Simulation summary

Li2YTe2F in Cmmm
functional: MS2
remark: doubtful: it includes the strain energy of another functional's geometry
formation energy: -1.71 eV/atom